DFT results

V3Mo2Pd intermetallic (P4/mmm), titanium substitutional on vanadium (Ti(V)) (next to 4 Mo, 4 Pd and 6 V), site fraction 1/12
functional: hybrid DFT (HSE06)
remark: doubtful: it includes the strain energy of another functional's geometry
energy of substitution: -0.78 eV